crystal & case & method & remark & r(Ru-H) [angstrom] & shortest Ru–Ru bond [angstrom] & maximum Ru–Ru bond length [angstrom] \\
\hline
0.25 ML O(hcp)/Ru(0001)-(2×2) & surface Ru atom (bonded to H and 9 Ru; 1.3 Å below the adsorbate-free surface's top heavy atom) beside the adsorbed product of the step Ti(NMe2)4 → Ti(NMe2)3* + NMe2*, surface coverage 0.99 nm⁻² & r²SCAN+rVV10 & the product may have lower forms & 2.02 & 2.53 & 2.72 \\